First-principles data

Compound & Space group & Case & Method & Remark & Work function φ [eV] & expt. \\
\hline
(3-1-20) hexagonal cobalt metal surface & P63/mmc & non-reconstructed, misoriented from (10-10), terraces capped by a narrowly spaced plane pair, energetically preferred edge termination at the PBEsol level, its lowest-coordination site being Co with 7 nearest neighbors & r2SCAN+rVV10 on rescaled PBEsol geometries & not checked against measurements & 4.60 & Co (phase not stated): work function 5 eV (clean surface in vacuum) \\
cubic wolfram & Im-3m & (12 5 5) free surface, unreconstructed (211) vicinal & RPBE on rescaled PBEsol geometries & not checked against measurements & 4.06 & - \\
cubic platinum & Fm-3m & (3 -1 1) free surface, unreconstructed (100) vicinal & LDA on rescaled PBEsol geometries & not checked against measurements & 5.91 & - \\